First-principles data

Within HSE06 hybrid DFT, substitutional As on the Zr site (As_Zr) in rhombohedral Pb2ZrTiO6 (R3m, rhombohedral) is found to have a nearest-neighbor As-O distance (charge state +1) of 1.78 Å, a distance of the As atom from the lattice site, charge +1 of 0.26 Å, a nearest-neighbor As-O distance (charge state -1) of 1.79 Å and a distance of the As atom from the lattice site, charge -1 of 0.33 Å.
Substitutional As on the O site (As_O) in rutile GeO2 was studied in DD-RSH-CAM, where its nearest-neighbor As-O distance (charge state +5) equals 1.77 Å, its distance of the As atom from the lattice site, charge +5 equals 1.39 Å, its nearest-neighbor As-O distance (charge state +3) equals 1.80 Å, its distance of the As atom from the lattice site, charge +3 equals 1.19 Å, its nearest-neighbor As-Ge distance (charge state 0) equals 2.18 Å and its distance of the As atom from the lattice site, charge 0 equals 0.37 Å.
Substitutional As on the Nb site (As_Nb) in B-Nb2O5 (C2/c, monoclinic) was studied in DD-RSH-CAM, where its nearest-neighbor As-O distance (charge state 0) equals 1.74 Å, its distance of the As atom from the lattice site, charge 0 equals 0.16 Å, its nearest-neighbor As-O distance (charge state -2) equals 1.73 Å and its distance of the As atom from the lattice site, charge -2 equals 0.33 Å.
As on Si's site in HfSiO4 (I41/amd) was studied in r2SCAN meta-GGA (remark: this charge state isn't settled), where its nearest-neighbor As-O distance (charge state -3) equals 1.88 Å and its distance of the As atom from the lattice site, charge -3 equals 0.89 Å.
As on Zn's site in wurtzite ZnO (P63mc) was studied in DD-RSH-CAM (remark: this charge state isn't settled), where its nearest-neighbor As-O distance (charge state +3) equals 1.69 Å, its distance of the As atom from the lattice site, charge +3 equals 0.02 Å, its nearest-neighbor As-O distance (charge state +1) equals 1.79 Å and its distance of the As atom from the lattice site, charge +1 equals 0.11 Å.
Within DD-RSH-CAM, substitutional As on the O site (As_O) in cubic SrTiO3 (Pm-3m, cubic) is found to have a nearest-neighbor As-O distance (charge state +5) of 1.84 Å, a distance of the As atom from the lattice site, charge +5 of 0.69 Å, a nearest-neighbor As-O distance (charge state +3) of 1.80 Å, a distance of the As atom from the lattice site, charge +3 of 0.86 Å, a nearest-neighbor As-O distance (charge state +1) of 1.89 Å and a distance of the As atom from the lattice site, charge +1 of 0.14 Å.
Within r2SCAN meta-GGA, substitutional As on the Ti site (As_Ti) in tetragonal PbTiO3 (P4mm, tetragonal) is found to have a nearest-neighbor As-O distance (charge state +1) of 1.70 Å, a distance of the As atom from the lattice site, charge +1 of 0.01 Å, a nearest-neighbor As-O distance (charge state -1) of 1.76 Å and a distance of the As atom from the lattice site, charge -1 of 0.04 Å.
Within HSE06 hybrid DFT, As on Ti's site in rutile TiO2 (P42/mnm) is found to have a nearest-neighbor As-O distance (charge state +1) of 1.83 Å, a distance of the As atom from the lattice site, charge +1 of 0.00 Å, a nearest-neighbor As-O distance (charge state -1) of 2.04 Å and a distance of the As atom from the lattice site, charge -1 of 0.02 Å.
Within r2SCAN meta-GGA, substitutional As on the Be site (As_Be) in wurtzite BeO is found to have a nearest-neighbor As-O distance (charge state 0) of 1.96 Å, a distance of the As atom from the lattice site, charge 0 of 0.32 Å, a nearest-neighbor As-O distance (charge state -1) of 1.98 Å, a distance of the As atom from the lattice site, charge -1 of 0.38 Å, a nearest-neighbor As-O distance (charge state -3) of 1.97 Å and a distance of the As atom from the lattice site, charge -3 of 0.79 Å.
Within HSE06 hybrid DFT, an interstitial As atom (As_i) in rhombohedral ZnInGaO4 (R3m, rhombohedral) (remark: the guest may have taken a host atom's site; this charge state isn't settled) is found to have a nearest-neighbor As-O distance (charge state +5) of 1.69 Å.
An interstitial As atom (As_i) in corundum-type Ga2O3 was studied in r2SCAN meta-GGA, where its nearest-neighbor As-O distance (charge state +3) equals 1.78 Å and its nearest-neighbor As-O distance (charge state +1) equals 1.90 Å.
Within r2SCAN meta-GGA, substitutional As on the Cu site (As_Cu) in cubic Cu2O (Pn-3m, cubic) is found to have a nearest-neighbor As-O distance (charge state -2) of 1.80 Å and a distance of the As atom from the lattice site, charge -2 of 0.85 Å.
Within HSE06 hybrid DFT, As on Al's site in MgAl2O4 spinel (Fd-3m) is found to have a nearest-neighbor As-O distance (charge state +2) of 1.83 Å, a distance of the As atom from the lattice site, charge +2 of 0.00 Å, a nearest-neighbor As-O distance (charge state 0) of 2.09 Å, a distance of the As atom from the lattice site, charge 0 of 0.00 Å, a nearest-neighbor As-O distance (charge state -2) of 2.14 Å and a distance of the As atom from the lattice site, charge -2 of 0.01 Å.
Within DD-RSH-CAM, As on Nb's site in ferroelectric LiNbO3 (R3c) is found to have a nearest-neighbor As-O distance (charge state +4) of 1.65 Å, a distance of the As atom from the lattice site, charge +4 of 1.06 Å, a nearest-neighbor As-O distance (charge state +2) of 1.65 Å, a distance of the As atom from the lattice site, charge +2 of 0.65 Å, a nearest-neighbor As-O distance (charge state 0) of 1.76 Å and a distance of the As atom from the lattice site, charge 0 of 0.06 Å.
Substitutional As on the O site (As_O) in α-Al2O3 was studied in HSE06 hybrid DFT, where its nearest-neighbor As-O distance (charge state +5) equals 1.70 Å, its distance of the As atom from the lattice site, charge +5 equals 1.16 Å, its nearest-neighbor As-O distance (charge state +3) equals 1.80 Å, its distance of the As atom from the lattice site, charge +3 equals 1.15 Å, its nearest-neighbor As-O distance (charge state +1) equals 1.96 Å and its distance of the As atom from the lattice site, charge +1 equals 0.66 Å.